DFT results

Compound & System & Functional & Remark & Result \\
\hline
reaction between H2O and P(O)(OH)2(OP(O)(OH)2) in water yielding two equivalents of H3PO4 & non-ionized species at 1 mol·L⁻¹ in pure water, solvent not modeled explicitly & DLPNO-CCSD(T)/CBS//B3LYP-D4 plus ωB97M-V/SMD solvation & checked against only a few measurements & free-energy change ΔG from reactants to products at 25 °C -26.2 kJ/mol \\
an adlayer of atomic O on Al/Rh-terminated RhAl(110) & 1.01 nm² cell & optB88-vdW//rev-vdW-DF2 & not checked against measurements; the surface itself rearranges & E_form per adsorbate (mean, 8.9 nm⁻², O2(g) reference) -3.18 eV; E_form per adsorbate (mean, 9.9 nm⁻², O2(g) reference) -3.16 eV; E_form per adsorbate (mean, 11.9 nm⁻², O2(g) reference) -3.00 eV \\
TiF⁺ formation from gas-phase TiFCl (e⁻ + TiFCl → TiF⁺ + Cl + 2e⁻) & - & r2SCAN-D4//ωB97X-D3(BJ) & not checked against measurements & thermochemical threshold at 0 K 12.12 eV \\
amorphous In-Ga-Zn-O (In:Ga:Zn = 5:1:3) & In atom (neighbours O at 2.15, 2.16, 2.16, 2.19 and 2.29 Å; nearest metal In at 3.13 Å; 2.47 Å from the defect) at an O vacancy (charge +1; the missing O was bonded to 2 In, 1 Ga and 1 Zn; nearest metals Ga at 2.1 Å, In at 2.2 Å, In at 2.5 Å, Zn at 2.5 Å and In at 3.5 Å) & HSE06 on r2SCAN geometries & a learned potential made the glass; the structure isn't a minimum in HSE06; it may ionize in a larger cell; this form is never the stable one in HSE06 & s-channel spin population in the atom's projector augmented-wave sphere 0.028 electrons; spin-up minus spin-down p occupancy of the atom's PAW sphere 0.016 electrons; net spin of d character in the atom's projector augmented-wave sphere 0.005 electrons \\
bixbyite diindium trioxide & Ca replacing In, charge +1, spin 1, on the In site with 6 O at a mean 2.18 Å, about Ci symmetry, nucleus: Ca with 6 O at 2.28 to 2.37 Å, part of the defect, 2.37 Å from the atom with the most spin & DD-PBE0 on HSE06 geometries & a lower, rearranged state exists; the isotropic part lacks core polarization & isotropic ⁴³Ca hyperfine coupling a 2.27 MHz; axial ⁴³Ca hyperfine coupling b (A∥ = a + 2b) -0.20 MHz \\
Ir ad-cluster of 5 atoms on Ir(111) & most favorable adsorption geometry found, cluster unreacted with the surface & r2SCAN+rVV10 & this method missed its lab check & island binding energy per atom with respect to well-separated adatoms (> 0 if bound) 0.91 eV; energy per atom relative to the bulk metal 1.25 eV; average binding energy per atom of the supported cluster, free-atom reference (positive = bound) 6.33 eV; energy required to break up into separate 3- and 2-atom clusters on the surface 1.82 eV \\
Al2O3(0001) (α phase, clean surface) & C atom (in C9H24HfN3; bonded to 2 H, N and C; C-N 1.49 Å, C-C 1.52 Å; one of 2 alike) of the adsorbed product of the step Hf(NEtMe)4 → Hf(NEtMe)3* + NEtMe*, coverage 0.73 × 10¹⁴ cm⁻² & HSE06 ΔSCF on r2SCAN+rVV10 geometries & not checked against measurements; the product may have lower forms & shift in C 1s core binding energy relative to carbon attached to 2 H, N and another C in Hf(NMeEt)4 gas -0.05 eV \\
amorphous Si3N4 with NH2 and NH (rearranged configuration) & one impact of a neutral 25 eV Ar atom, incident along the normal, aimed at a point 0.1 Å from the middle of the widest gap between the top atoms, on a line that passes 1.87 Å from H 2.1 Å below the top and 0.54 Å from N 3.1 Å below the top, slab at 0 K & r2SCAN molecular dynamics & not checked against measurements; one trajectory, not a mean; a learned potential made the glass & exit angle of the scattered Ar from the surface normal 33 deg; angle between the incident and final velocities of the scattered Ar 147 deg \\
one added water molecule (whole or as two hydroxyls) in amorphous In-Ga-Zn oxide (In:Ga:Zn = 3:2:1) & at a site beside a void where it rests at charge 0 as two hydroxyls, with O bonded to In at 2.11 Å, In at 2.14 Å, and O bonded to Zn at 1.99 Å, In at 2.06 Å, Fermi level at the conduction band minimum, against water vapour & r²SCAN & a learned potential made the glass; not checked against measurements, and a related check on crystals missed; without dispersion; one site in one model & energy of formation for charge state 0 -1.30 eV \\
polar orthorhombic (Pca21) HfO2 with B on 12.5% of the cation sites and compensating vacancies on 3.12% of the O sites & stress-free, one quasi-random Hf28B4O62 cell, uniform polarization reversal with oxygen crossing the cation planes, through Pbcm & r2SCAN+rVV10 & - & cell volume per cation at the saddle point 32.65 Å³; calculated E_g (at the transition state) 4.07 eV \\
elementary step CHCHCCH* + * → CHCCHC* + H* on Cu(111) & - & rev-vdW-DF2 & this method missed its lab check & E_TS − E_IS, with the adsorbed reactant as initial state 1.67 eV \\
amorphous In-Ga-Zn-O (In:Ga:Zn = 2:1:3) & In atom (neighbours O at 2.11, 2.12, 2.13, 2.13, 2.33 and 2.35 Å; nearest metal Ga at 3.06 Å; 3.94 Å from the defect) at interstitial H (charge 0; as H on metal; nearest metals Zn at 1.6 Å, Zn at 1.7 Å, Zn at 1.9 Å, Zn at 3.2 Å and Zn at 3.2 Å) & HSE06 on r2SCAN geometries & a learned potential made the glass; the structure isn't a minimum in HSE06; this form is never the stable one in HSE06 & s-channel spin population in the atom's projector augmented-wave sphere -0.003 electrons; spin-up minus spin-down p occupancy of the atom's PAW sphere 0.001 electrons; net spin of d character in the atom's projector augmented-wave sphere 0.004 electrons \\